formula  symmetry  system  functional  remark  result
amorphous form of InGaZnO₄  -  O atom (bonded to 2 Ga and 1 Zn; 3.50 Å from the defect) at an O vacancy holding two H (charge 0; as two H on metals; the missing O was bonded to 2 Ga and 1 Zn; nearest metals Ga at 1.9 Å, Zn at 2.1 Å, Ga at 2.5 Å, Ga at 3.1 Å and Zn at 3.4 Å)  r2SCAN  not checked against measurements; a learned potential made the glass; with the core hole its sign may differ  ΔE_B(O 1s, initial state) with respect to the pristine-film O average -0.01 eV; initial-state ΔBE(O 1s) vs. the same atom without the defect 0.08 eV
α-quartz SiO₂  -  interstitial Pt, charge +1, spin 1/2, about C2 symmetry, nucleus: Pt with 2 O at 2.05 Å, part of the defect and with the most spin  DD-PBE0 on HSE06 geometries  transition-metal guests' couplings missed their lab check; much of the isotropic part may be the PAW potential's error; the orbital term is left out, and may be large  average of the three principal values of the ¹⁹⁵Pt hyperfine tensor 6876 MHz
pristine Mo(110)  -  reaction [C4H10N]* + MoCl5 → Cl* + [C4H10N]MoCl4 at a full inhibitor layer of butylamine (bound by BuNH2 → C4H10N* + ½ H2; 5.9 per nm²), cell footprint 1.54 nm², gas pressure set to 10 Pa  transition-state theory on rev-vdW-DF2//r²SCAN+rVV10  not checked against measurements; each molecule is taken to wait as the bound ion; from a constrained structure, not a true saddle; the adsorbed precursor is ionized, so this holds only at about one per cell; the top may be a constrained point on the way into the layer; with estimated vibrations  Arrhenius E_a of the reaction from the adsorbed state at 400 °C 2.64 eV; log10(k/s⁻¹) from the adsorbed state at 400 °C -7.4
PF₃(ads) on O-precovered Ru(0001) with an O areal density of 7.5 × 10^14 cm⁻²  -  surface cell area 1.59 nm²  r²SCAN+rVV10//rev-vdW-DF2  the same calculation in rev-vdW-DF2 missed its lab check on clean surfaces; the clean surface's cell may differ in width  change in adsorption energy relative to the clean surface (positive = weaker binding) 0.21 eV
Si₂N₂O  Cmc2₁  substitutional Al impurity at the Si site, charge -1, C1 symmetry, atom: the defect's Al, with 1 O and 3 N as neighbours  PBEsol at r²SCAN's lattice  -  largest wavenumber from the one-atom partial Hessian (rest of the lattice frozen) 558 1/cm
β-Si3N4  P63/m  interstitial Pt, charge +1, spin 1/2, about Ci symmetry, nucleus: Si with 4 N at 1.73 to 1.78 Å, 3.45 Å from the atom with the most spin, mean of 4 alike  r²SCAN on HSE06 geometries  the isotropic part lacks core polarization  ²⁹Si Fermi contact term 2.63 MHz; A_dip(²⁹Si) (A∥ = A_iso + 2A_dip) 0.31 MHz
Si  -  substitutional Co, lowest-energy configuration for each charge state  r2SCAN  -  minimum eigenvalue of the elastic dipole tensor P(q = -1), electron chemical potential at the VBM (positive for a defect that expands the host) -8.2 eV; median eigenvalue of P_ij for q = -1 and E_F = E_v (positive = lattice expansion) -1.2 eV; P_1 in the -1 charge state for E_F = E_v (elastic dipole principal values ordered P_1 ≥ P_2 ≥ P_3, positive for dilatation of the crystal) -1.2 eV
gaseous Cu(acac)(CO)  -  name: (acetylacetonato)(carbonyl)copper  B2GP-PLYP-D3(BJ)//ωB97X-D3(BJ)  not checked against measurements; the ion is at best metastable  adiabatic electron affinity (EA_a) -0.24 eV; E(neutral) − E(anion) at the anion's equilibrium geometry 0.21 eV